triclinic Lu4Hf3O12 [P-1, triclinic] was studied in HSE06 with spin-orbit coupling, where its share of Rashba's pattern in the conduction edge's spins in HSE06 equals 0.00 %, its valley splitting of the valence edge in HSE06 equals 0.000 meV and its excess of the least direct gap over the band gap with spin-orbit coupling in HSE06 equals 0.00 eV.
Ti2V4O9 [P-1] was studied in r²SCAN+U, where its bulk modulus equals 207 GPa.
AlIr2O6 [P42/mnm] was studied in r²SCAN, where its density equals 9.33 g/cm³, its energy above competing phases equals -9 meV/atom, its cohesive energy equals 5.45 eV/atom and its states at Fermi level equals 0.35 per eV per atom.
Within r²SCAN, hexagonal YNiAl [P-62m, hexagonal] is found to have a formation energy of -0.59 eV per atom.
Within r²SCAN, the (101) tetragonal Sc2IrIn8 surface [P4/mmm, tetragonal] is found to have a work function of 4.03 eV.
rhombohedral Nd2Fe15Al2 [R-3m, rhombohedral] was studied in r²SCAN (remark: 4f moments left out), where its largest atomic moment equals 2.81 μB, its magnetisation equals 1.58 T, its size of the spin polarisation at Fermi level equals 59 % and its lead of parallel spins over the best other order equals 98 meV per magnetic atom.
Within r²SCAN, tetragonal CuMg2GaS4 [I-42m, tetragonal] is found to have a density of 3.13 g/cm³, an energy above competing phases of 38 meV/atom and a cohesive energy of 3.90 eV/atom.
the (10-17) rhombohedral FeCo3Ni3 surface [R3m, rhombohedral] was studied in r²SCAN, where its surface energy equals 2.22 J/m².
orthorhombic La3Zn2Ge2 [Immm, orthorhombic] (spin-unpolarized) was studied in r²SCAN, where its volume equals 25.5 Å³ per atom.
Within r²SCAN, ε-tetramanganese nitride is found to have a bulk modulus of 136 GPa.
Within r²SCAN, orthorhombic Tl2SnS3 [Cmcm, orthorhombic] is found to have a formation energy of -0.50 eV per atom.
Within r²SCAN, the (010) surface of Y2Ru [Pnma] is found to have a surface energy of 1.09 J/m².
tetragonal ZrTi2H4 [I4_1/a, tetragonal] was studied in r²SCAN, where its bulk modulus equals 140 GPa.
orthorhombic Li4MgN2 [Immm, orthorhombic] was studied in r²SCAN, where its density equals 1.38 g/cm³ and its cohesive energy equals 2.92 eV/atom.
zinc telluride (ZnTe) was studied in r²SCAN+rVV10, where its bulk modulus equals 52 GPa. As measured, it has a bulk modulus of 51 GPa (zincblende).
Within r²SCAN+rVV10, orthorhombic RbKS [Pnma, orthorhombic] is found to have a shear modulus of 10 GPa and a Young's modulus of 27 GPa.